Simulation summary

When tin selenide (SnSe) [P3m1] ((0001) biaxial strain, ε = -2.4%) is calculated with r²SCAN+rVV10, the near-Fermi-level density of states (DOS, window half-width ≈ 0.2 eV) is 0.035 states/eV per atom, the energy difference ΔE with respect to the unstrained lattice is 6.648 meV/atom and the mean in-plane stress σ_∥ (positive = tensile) is -1.516 GPa. We ran HSE06 on Ag3Al [Imm2] and found that its calculated energy band gap is 0.00 eV. We ran PET-OMat-S (machine-learned potential) on Y2S2Te [P-3m1] and found that its elastic stiffness constant C44 is 33.77 GPa, its Poisson's ratio (Hill) is 0.336, its isotropic aggregate V_P is 4.375 km/s, its aggregate shear-wave velocity V_S is 2.176 km/s and its elastic Debye temperature θ_D is 243.2 K. We ran LDA on CdMgSTe [Pmm2] ((100) biaxial strain, ε = -1.5%) and found that its energy difference ΔE with respect to the unstrained lattice is 3.082 meV/atom and its mean in-plane stress σ_∥ (positive = tensile) is -1.131 GPa.